BiSnZnSb (space group Cc) / SG4 / V/N: 32.3 Å³/atom